the reaction Me-amd* + N2H4* → HMe-amd* + NH2NH* on Ru(10-11), HMe-amd: N,N'-dimethylacetamidine, Me-amd: N,N'-dimethylacetamidinate by harmonic transition-state theory on optB88-vdW//rev-vdW-DF2 (remark: the same calculation in rev-vdW-DF2 missed its lab check on barriers) => log10 of the forward rate constant in s⁻¹ (200 °C, per site at unit coverages) 6.3, log10 of the forward rate constant in s⁻¹ (300 °C, per site at unit coverages) 7.3, log10 of the forward rate constant in s⁻¹ (400 °C, per site at unit coverages) 8.0, log10 of the backward rate constant in s⁻¹ (300 °C, per site at unit coverages) 4.8
reaction cyclo[CCCHCHCH]* → cyclo[CCCCHCH]* + H* on Al-terminated RuAl(100) by harmonic transition-state theory on optB88-vdW//rev-vdW-DF2 (remark: the same calculation in rev-vdW-DF2 missed its lab check on barriers) => log10 of the forward rate constant in s⁻¹ (200 °C) -10.1, log10 of the forward rate constant in s⁻¹ (300 °C) -5.9, log10 of the forward rate constant in s⁻¹ (400 °C) -3.0, log10 of the backward rate constant in s⁻¹ (300 °C, per site at unit coverages) 3.9